Computed values

non-crystalline In-Zn oxide of metal composition In:Zn = 1:5, O atom (bonded to 1 In and 3 Zn; 3.71 Å from the defect) at interstitial H (charge -1; as H on metal; nearest metals Zn at 1.6 Å, Zn at 1.7 Å, Zn at 2.9 Å, Zn at 3.2 Å and Zn at 3.2 Å) / HSE06 on r2SCAN geometries (remark: such values missed their lab check; a learned potential made the glass; usually not the lowest form at this charge; includes a lasting rearrangement of the glass) / ¹⁷O C_Q: 2.50 MHz